First-principles data

We ran BEEF-vdW (VASP, free layers: 2, k points: 12, layers: 4) on a +1%-strained copper (111) surface with adsorbed O atoms and found that its O adsorption energy at 1/4 ML is -1.44 eV, its O adsorption energy from 1/4 to 1/2 ML is -0.197 eV, its O adsorption energy from 1/2 to 1 ML is 1.20 eV, its change in work function at 1/4 ML is 1.1 eV and its upright O vibration at 1/4 ML is 434 cm⁻¹.
We ran PET-MAD (a learned potential) on a +10.5%-strained beryllium (0001) surface with adsorbed O atoms and found that its O adsorption energy at 1/4 ML is -5.68 eV, its O adsorption energy from 1/4 to 1/2 ML is -6.24 eV, its O adsorption energy from 1/2 to 1 ML is -6.53 eV and its upright O vibration at 1/4 ML is 346 cm⁻¹.